First-principles data

hybrid DFT (HSE06) predicts that a single H2O inserted as an intact molecule or an OH pair into an a-InGaZnO4 model cooled at 270 K/ps (Fermi level at the conduction band minimum, against water vapour) (remark: a learned potential made the glass; not checked against measurements, and a related check on crystals missed; without dispersion) has a standard deviation over sites beside voids of the formation energy (charge 0, as two hydroxyls) of 0.28 eV and a standard deviation over sites beside voids of the formation energy (charge 0, as a whole molecule) of 0.24 eV.

HISS gives (N2)_i in a-InZnO (In:Zn = 1:5) (Fermi level at the CBM, referenced to gas-phase N2) (remark: a learned potential made the glass; not checked against measurements; without dispersion) a standard deviation among sites neighboring voids of the formation energy of the defect with charge 0 of 0.49 eV.

DD-PBE0 predicts that an interstitial H2 in amorphous InGaZnO_x (In:Ga:Zn = 2:2:1) (Fermi level at the CBM, referenced to gas-phase H2) (remark: a learned potential made the glass; not checked against measurements) has a standard deviation of the formation energy of intact H2 over void-adjacent sites in charge state 0 of 0.12 eV.

DFT (r2SCAN) predicts that (O2)_i in a-InZnO (In:Zn = 5:1) (Fermi level at the CBM, referenced to gas-phase O2) (remark: a learned potential made the glass; not checked against measurements, and a related check on crystals missed; without dispersion) has a standard deviation among sites neighboring voids of the formation energy of the defect with charge 0 of 0.26 eV, a standard deviation among sites neighboring voids of the formation energy of the defect with charge -1 of 0.34 eV and a standard deviation among sites neighboring voids of the formation energy of the defect with charge -2 of 0.34 eV.

hybrid DFT (HSE06) predicts that a water molecule taken up intact or as two OH groups by an amorphous oxide of indium, gallium and zinc in the atomic ratio 3:2:1 (Fermi level at the conduction band minimum, against water vapour) (remark: a learned potential made the glass; not checked against measurements, and a related check on crystals missed; without dispersion) has a standard deviation over sites beside voids of the formation energy (charge 0, as two hydroxyls) of 0.41 eV and a standard deviation over sites beside voids of the formation energy (charge 0, as a whole molecule) of 0.25 eV.

DD-PBE0 predicts that an interstitial N2 molecule in amorphous In2O3 (Fermi level at the conduction band minimum, against N2 gas) (remark: a learned potential made the glass; not checked against measurements; without dispersion) has a standard deviation among sites neighboring voids of the formation energy of the defect with charge 0 of 0.26 eV.

DFT (r2SCAN) predicts that a water molecule taken up intact or as two OH groups by an amorphous oxide of indium, gallium and zinc in the atomic ratio 2:1:3 (Fermi level at the conduction band minimum, against water vapour) (remark: a learned potential made the glass; not checked against measurements, and a related check on crystals missed; without dispersion) has a standard deviation over sites beside voids of the formation energy (charge 0, as two hydroxyls) of 0.33 eV and a standard deviation over sites beside voids of the formation energy (charge 0, as a whole molecule) of 0.33 eV.

HISS predicts that an interstitial H2 molecule in amorphous Ga2O3 (Fermi level at the conduction band minimum, against H2 gas) (remark: a learned potential made the glass; not checked against measurements) has a standard deviation of the formation energy of intact H2 over void-adjacent sites in charge state 0 of 0.15 eV.

DFT (r2SCAN) gives an interstitial N2 in amorphous InGaZnO_x (In:Ga:Zn = 2:3:1) (Fermi level at the CBM, referenced to gas-phase N2) (remark: a learned potential made the glass; not checked against measurements; without dispersion) a standard deviation among sites neighboring voids of the formation energy of the defect with charge 0 of 0.43 eV.

HSE06 (relaxed in HSE06) gives (N2)_i in a-GaZnO (Ga:Zn = 1:5) (Fermi level at the CBM, referenced to gas-phase N2) (remark: a learned potential made the glass; not checked against measurements; without dispersion) a standard deviation among sites neighboring voids of the formation energy of the defect with charge 0 of 0.42 eV.

DD-PBE0 predicts that an interstitial O2 molecule in amorphous In-Ga-Zn oxide (In:Ga:Zn = 5:1:3) (Fermi level at the conduction band minimum, against O2 gas) (remark: a learned potential made the glass; not checked against measurements, and a related check on crystals missed; without dispersion) has a standard deviation among sites neighboring voids of the formation energy of the defect with charge 0 of 0.53 eV, a standard deviation among sites neighboring voids of the formation energy of the defect with charge -1 of 0.29 eV and a standard deviation among sites neighboring voids of the formation energy of the defect with charge -2 of 0.24 eV.

hybrid DFT (HSE06) gives (N2)_i in a-InZnO (In:Zn = 1:1) (Fermi level at the CBM, referenced to gas-phase N2) (remark: a learned potential made the glass; not checked against measurements; without dispersion) a standard deviation among sites neighboring voids of the formation energy of the defect with charge 0 of 0.56 eV.

HSE06 (relaxed in HSE06) gives (H2)_i in a-InGaO (In:Ga = 3:1) (Fermi level at the CBM, referenced to gas-phase H2) (remark: a learned potential made the glass; not checked against measurements) a standard deviation of the formation energy of intact H2 over void-adjacent sites in charge state 0 of 0.06 eV.

DFT (r2SCAN) gives one added water molecule (whole or as two hydroxyls) in amorphous In-Ga-Zn oxide (In:Ga:Zn = 1:2:1) (Fermi level at the conduction band minimum, against water vapour) (remark: a learned potential made the glass; not checked against measurements, and a related check on crystals missed; without dispersion) a standard deviation over sites beside voids of the formation energy (charge 0, as two hydroxyls) of 0.24 eV and a standard deviation over sites beside voids of the formation energy (charge 0, as a whole molecule) of 0.20 eV.

DFT (r2SCAN) predicts that an interstitial H2 molecule in amorphous In-Zn oxide (In:Zn = 1:2) (Fermi level at the conduction band minimum, against H2 gas) (remark: a learned potential made the glass; not checked against measurements) has a standard deviation of the formation energy of intact H2 over void-adjacent sites in charge state 0 of 0.14 eV.

HISS predicts that a water molecule taken up intact or as two OH groups by an amorphous oxide of indium, gallium and zinc in the atomic ratio 3:1:1 (Fermi level at the conduction band minimum, against water vapour) (remark: a learned potential made the glass; not checked against measurements, and a related check on crystals missed; without dispersion) has a standard deviation over sites beside voids of the formation energy (charge 0, as two hydroxyls) of 0.29 eV and a standard deviation over sites beside voids of the formation energy (charge 0, as a whole molecule) of 0.29 eV.

DFT (r2SCAN) predicts that an interstitial N2 molecule in amorphous In-Zn oxide (In:Zn = 1:3) (Fermi level at the conduction band minimum, against N2 gas) (remark: a learned potential made the glass; not checked against measurements; without dispersion) has a standard deviation among sites neighboring voids of the formation energy of the defect with charge 0 of 0.46 eV.

HSE06 (relaxed in HSE06) predicts that an interstitial N2 in amorphous InGaZnO_x (In:Ga:Zn = 5:1:6) (Fermi level at the CBM, referenced to gas-phase N2) (remark: a learned potential made the glass; not checked against measurements; without dispersion) has a standard deviation among sites neighboring voids of the formation energy of the defect with charge 0 of 0.30 eV.

HSE06 (relaxed in HSE06) predicts that an interstitial O2 molecule in amorphous In-Ga-Zn oxide (In:Ga:Zn = 3:1:2) (Fermi level at the conduction band minimum, against O2 gas) (remark: a learned potential made the glass; not checked against measurements, and a related check on crystals missed; without dispersion) has a standard deviation among sites neighboring voids of the formation energy of the defect with charge 0 of 0.66 eV, a standard deviation among sites neighboring voids of the formation energy of the defect with charge -1 of 0.31 eV and a standard deviation among sites neighboring voids of the formation energy of the defect with charge -2 of 0.39 eV.

HSE06 (relaxed in HSE06) gives an interstitial O2 in amorphous InGaZnO_x (In:Ga:Zn = 4:1:1) (Fermi level at the CBM, referenced to gas-phase O2) (remark: a learned potential made the glass; not checked against measurements, and a related check on crystals missed; without dispersion) a standard deviation among sites neighboring voids of the formation energy of the defect with charge 0 of 0.32 eV, a standard deviation among sites neighboring voids of the formation energy of the defect with charge -1 of 0.36 eV and a standard deviation among sites neighboring voids of the formation energy of the defect with charge -2 of 0.30 eV.

HISS gives one added water molecule (whole or as two hydroxyls) in amorphous In-Ga oxide (In:Ga = 1:1) (Fermi level at the conduction band minimum, against water vapour) (remark: a learned potential made the glass; not checked against measurements, and a related check on crystals missed; without dispersion) a standard deviation over sites beside voids of the formation energy (charge 0, as two hydroxyls) of 0.25 eV and a standard deviation over sites beside voids of the formation energy (charge 0, as a whole molecule) of 0.31 eV.

HSE06 (relaxed in HSE06) predicts that an interstitial O2 molecule in amorphous In-Ga-Zn oxide (In:Ga:Zn = 1:1:2) (Fermi level at the conduction band minimum, against O2 gas) (remark: a learned potential made the glass; not checked against measurements, and a related check on crystals missed; without dispersion) has a standard deviation among sites neighboring voids of the formation energy of the defect with charge 0 of 0.46 eV, a standard deviation among sites neighboring voids of the formation energy of the defect with charge -1 of 0.54 eV and a standard deviation among sites neighboring voids of the formation energy of the defect with charge -2 of 0.67 eV.

hybrid DFT (HSE06) gives an interstitial H2 molecule in amorphous In-Ga-Zn oxide (In:Ga:Zn = 1:3:6) (Fermi level at the conduction band minimum, against H2 gas) (remark: a learned potential made the glass; not checked against measurements) a standard deviation of the formation energy of intact H2 over void-adjacent sites in charge state 0 of 0.11 eV.

DD-PBE0 predicts that (O2)_i in a-InGaO (In:Ga = 1:2) (Fermi level at the CBM, referenced to gas-phase O2) (remark: a learned potential made the glass; not checked against measurements, and a related check on crystals missed; without dispersion) has a standard deviation among sites neighboring voids of the formation energy of the defect with charge 0 of 0.34 eV, a standard deviation among sites neighboring voids of the formation energy of the defect with charge -1 of 0.24 eV and a standard deviation among sites neighboring voids of the formation energy of the defect with charge -2 of 0.33 eV.